DFT results

MgIn₂S₄ (space group P3m1, #156); r²SCAN+rVV10; enthalpy of formation: -0.96 eV atom⁻¹
CaEu2H6 (space group P-6); PBEsol; f-electron excitation energy to the unoccupied bands in the Hubbard-I approximation: 1.1 eV
LiMnCrO4 (space group Imma); PBE; magnetization M: 0.00 Bohr magnetons per atom
Hg₂O (space group P6₁22, #178); r²SCAN+rVV10; mean atomic volume: 18.9 Å3/atom
Mn₂NbSn (space group Fm3̄m, #225); r2SCAN; magnetization M: 1.37 Bohr magnetons per atom
YZrF₇ (space group Cmcm, #63); r2SCAN; calculated smallest direct gap: 6.60 eV
ScC₆ (space group R3̄m, #166); r2SCAN; crystallographic density Dx: 3.02 g/cc; decomposition energy ΔEd (compound minus competing phases): 189 meV per atom; atomization energy per atom: 7.10 eV atom⁻¹; N(EF): 0.22 per eV per atom
Sr₃Mn₄O₉ (space group P6̄m2, #187); r²SCAN+U; mean atomic volume: 12.4 Å3/atom